transition-state theory on r²SCAN+rVV10 (no better than guessing on published processes) gives the initial uptake of tetrakis(dimethylamido)hafnium after the inhibitor acetylacetone (enol) (100 Pa; a layer with a one-molecule gap in each cell wherever it stays) on clean Co(0001) vs. amorphous HfO2 with 6.7 OH/nm² (precursor at 10 Pa) (remark: this method missed its lab check on sticking probabilities; first steps on ideal surfaces, not a film's selectivity; one patch of a glass that a learned potential made; the limits are for a further step that takes 1 s or no time; this approach missed its lab check on selectivity; uptake on Co(0001) may be too high; uptake on HfO2 is rough) a lower limit of log10 of the uptake-rate ratio Co(0001)/HfO2 at 150 °C of -0.7, a lower limit of log10 of the uptake-rate ratio Co(0001)/HfO2 at 250 °C of -0.4, a lower limit of log10 of the uptake-rate ratio Co(0001)/HfO2 at 350 °C of -0.1, an upper bound of log_10(r_Co(0001)/r_HfO2), r = uptake rate, at 150 °C of 12.4, an upper bound of log_10(r_Co(0001)/r_HfO2), r = uptake rate, at 250 °C of 11.0 and an upper bound of log_10(r_Co(0001)/r_HfO2), r = uptake rate, at 350 °C of 9.4.